Computed values

According to RPBE on rescaled r2SCAN geometries, cleavage on the (110) plane of TaN (Fm-3m) (a cut that shares one atomic plane's atoms between the two sides, with N outermost on one side and Ta on the other) (remark: not checked against measurements; in r2SCAN the structure is unstable, or nearly so, even before it's strained; may depend on the slab's thickness; the clean faces are a reconstruction, which may need heat to form; the slab may have begun to change phase, so it may depend on the thickness; the slab has begun to turn into another phase) has a relaxed work of separation (both faces together, in the 1×1 cell) of 1.598 J/m².